Simulation summary

trigonal ordered W₁.₅Mo₀.₅AlC (P3m1) was studied in r²SCAN+SOC, where its electronic DOS in a window of about ±0.2 eV centered on the Fermi energy equals 0.593 states/eV per atom.

orthorhombic Lu₂Ni₂Al (Immm) was studied in HSE, where its electronic DOS in a window of about ±0.2 eV centered on the Fermi energy equals 0.430 states/eV per atom.

Within r²SCAN, cubic LiCu₃ (Pm3̄m) (+3.6% shear strain between [110] and [001]) (remark: doubtful) is found to have an electronic DOS in a window of about ±0.2 eV centered on the Fermi energy of 0.326 states/eV per atom and a mean magnitude of the group velocity on the Fermi surface of 7.643 10⁵ m/s.

Within LDA, rhombohedral In₂B₂P₃Sb (R3m) is found to have an electronic DOS in a window of about ±0.2 eV centered on the Fermi energy of 0.033 states/eV per atom.